When cubic Ti6InGaSe (titanium indium gallium selenide) (space group F-43m, cubic) is calculated with HSE06, the ΔE_mix vs. Fm-3m Ti6Ga2Se and Fm-3m Ti6In2Se is 5.684 meV atom⁻¹. When the (010) facet of orthorhombic Ta3V2Mo3 intermetallic (space group Immm, orthorhombic) (6.7-Å-thick slab) is calculated with PBEsol, the vacuum work function is 4.83 eV. We ran PET-OMat-S (machine-learned potential) on Li_Ga (5-fold site) in tetragonal La2Au4ZnGa3 intermetallic (space group P-4m2, tetragonal) (on 1 of 12 sublattice sites) and found that its substitution energy E_sub is 0.35 eV. We ran HSE06 on the (0001) facet of rhombohedral RhPt2Al4 intermetallic (space group R-3m, rhombohedral) (13.7-Å-thick slab) and found that its vacuum work function is 4.28 eV. When neutral v_O in cubic BaW4O12 (barium tungsten oxide) (space group Im-3m, cubic) (supercell size: 34 atoms) is calculated with GAM, the density of states N(E) averaged over approximately EF ± 0.4 eV is 0.260 states/eV per atom. When orthorhombic Ba2SrAg intermetallic (space group Pnma, orthorhombic) is calculated with MS-PBEl (remark: doubtful: it includes the strain energy of another functional's geometry), the formation energy from the elements is -0.14 eV atom⁻¹. We ran r2SCAN on monoclinic MgLa2Pt2Al3 intermetallic (space group Cm, monoclinic) and found that its volume per atom is 21.8 Å3/atom. We ran SOGGA on a (110)-oriented film of CrMnIrSi (chromium manganese iridium silicide) (about 8 Å thick, with vanadium in place of the outermost chromium) (remark: doubtful) and found that its vacuum work function is 4.66 eV. When Se_S in cubic BeCd3S4 (beryllium cadmium sulfide) (space group P-43m, cubic) (on 1 of 16 sublattice sites) is calculated with HSE06, the substitution energy E_sub is 0.18 eV. When monoclinic Ca5NbO6 (calcium niobium oxide) (space group C2/m, monoclinic) is calculated with PBEsol, the density of states N(E) averaged over approximately EF ± 0.4 eV is 0.473 states/eV per atom. We ran HSEsol on Mn substituting for Cr in CrRhPtPd (space group P4mm) (1 in 8) and found that its density of states N(E) averaged over approximately EF ± 0.4 eV is 0.508 states/eV per atom, its degree of spin polarisation around EF is 1.68 %, its net spin magnetisation per cell is 0.466 Bohr magnetons and its largest local magnetic moment (spin contribution) is 3.900 Bohr magnetons. When Y3CuAl3Si2 (space group P31m) is calculated with r2SCAN+SOC, the density of states N(E) averaged over approximately EF ± 0.4 eV is 0.390 states/eV per atom. When Bi6SeS5Te3 (space group Cm) is calculated with rev-vdW-DF2, the ΔE_mix vs. R-3m Bi2Se2Te and R-3m Bi2S2Te is 0.570 meV atom⁻¹. We ran r2SCAN on In_Rh in hexagonal Sr3RhN3 (strontium rhodium nitride) (space group P6_3/m, hexagonal) (on 1 of 4 sublattice sites) and found that its substitution energy E_sub is 0.53 eV. We ran r2SCAN on Ta_Nb (6-fold site) in rhombohedral Nb2V2C3 (niobium vanadium carbide) (space group R3m, rhombohedral) (on 1 of 8 sublattice sites) and found that its density of states N(E) averaged over approximately EF ± 0.4 eV is 0.549 states/eV per atom. We ran r2SCAN on neutral v_Se in a sheet of Se1 Sn1 Te1 Zn1 (vs. pure elements, 36 atoms/cell) (remark: doubtful) and found that its defect formation enthalpy ΔHf is 3.46 eV. We ran r2SCAN on the (100) surface of Mo2CoB2 (space group Immm) (7.9 Å film) (remark: doubtful: the cells may differ in a second way, such as a distortion that only some of them made, so their differences needn't come from the stated change) and found that its vacuum work function is 4.56 eV. We ran r2SCAN on Co substituting for Fe in Ta3FeS6 (space group P6322) (1 in 4) (remark: doubtful: the cell isn't fully relaxed) and found that its density of states N(E) averaged over approximately EF ± 0.4 eV is 0.329 states/eV per atom, its degree of spin polarisation around EF is 13.32 %, its net spin magnetisation per cell is 8.258 Bohr magnetons and its largest local magnetic moment (spin contribution) is 3.144 Bohr magnetons. We ran HSE06 on Mg substituting for Zn in LiNbO3-type ZnTiO3 (space group R3c) (1 in 8) and found that its computed maximum bandgap in the neighbourhood of the Fermi energy is 4.612 eV and its computed E_LUMO − E_HOMO is 4.612 eV. Experimentally, undoped ZnTiO3 (R-3) has a band gap of 3.1 eV. We ran BEEF-vdW on the (100) surface of BaZn2Sb2 (space group P4/nmm) (10.1 Å film) and found that its vacuum work function is 3.78 eV. When neutral v_U in cubic UCu5 intermetallic (space group F-43m, cubic) (supercell size: 24 atoms) is calculated with HSE06, the density of states N(E) averaged over approximately EF ± 0.4 eV is 0.374 states/eV per atom, the degree of spin polarisation around EF is 11.33 % and the largest local magnetic moment (spin contribution) is 1.920 Bohr magnetons. When the (010) facet of orthorhombic Li2TlCl3 (lithium thallium chloride) (space group Immm, orthorhombic) (12.8-Å-thick slab) is calculated with HSE06, the computed bandgap energy is 4.49 eV. When wurtzite GaAs (space group P6_3mc, hexagonal) is calculated with SG4, the computed maximum bandgap in the neighbourhood of the Fermi energy is 0.519 eV and the computed E_LUMO − E_HOMO is 0.519 eV. Experimentally, GaAs (phase not stated) has a band gap of 1.42 eV (crystalline material). We ran BEEF-vdW on a substitutional vanadium impurity at the Ta site in hexagonal TaNb2AlB8 (tantalum niobium aluminum boride) (space group P6/mmm, hexagonal) (on 1 of 4 sublattice sites) and found that its density of states N(E) averaged over approximately EF ± 0.4 eV is 0.277 states/eV per atom. When KNa2NiO2 (space group I4/mmm) is calculated with HISS, the volume per atom is 16.2 Å3/atom. When orthorhombic Ni1 P1 S1 (space group Pca2_1, orthorhombic) is calculated with MACE-MPA-0 (machine-learned potential), the Voigt–Reuss–Hill shear modulus is 63.21 GPa, the isotropic Young's modulus in the Voigt–Reuss–Hill (VRH) scheme is 159.7 GPa, the polycrystalline Poisson's ratio ν (Hill average) is 0.263, the longitudinal wave velocity of the polycrystalline aggregate is 6.474 km/s, the S-wave velocity of the polycrystalline material is 3.670 km/s and the Debye temperature from elastic wave velocities is 499.9 K. When Ag_Mg in monoclinic MgAu2F8 (magnesium gold fluoride) (space group P2_1/c, monoclinic) (on 1 of 4 sublattice sites) is calculated with HSE06 (remark: doubtful), the computed maximum bandgap in the neighbourhood of the Fermi energy is 2.234 eV. When Ge substituting for As in Sc4AsS2 (space group P21/m) (1 in 4) is calculated with HSE06, the density of states N(E) averaged over approximately EF ± 0.4 eV is 0.427 states/eV per atom. We ran r2SCAN on neutral v_Al in rhombohedral Zr2AuAl3 intermetallic (space group R-3m, rhombohedral) (supercell size: 48 atoms) and found that its density of states N(E) averaged over approximately EF ± 0.4 eV is 0.713 states/eV per atom. We ran r2SCAN on Bi substituting for Sc (next to 3 Sb, 2 Sc and 3 Te) in Sc10Sb3Te3 (space group P-62m) (1 in 20) and found that its unit-cell parameter a is 8.601 Å, its length of lattice vector c is 5.858 Å, its avg. dopant–NN distance (8 neighbors) is 3.166 Å and its relative change in volume per atom is 2.968 %. When a neutral Li vacancy (site 6 of 6) in Li3TaO4 (space group P2/c) (48-atom cell) is calculated with LDA, the net spin magnetisation per cell is 0.932 Bohr magnetons and the largest local magnetic moment (spin contribution) is 0.122 Bohr magnetons. When Cu2ZnSiS2Te2 (space group C2) is calculated with GW (G0W0@r2SCAN), the computed maximum bandgap in the neighbourhood of the Fermi energy is 1.549 eV and the computed E_LUMO − E_HOMO is 1.549 eV.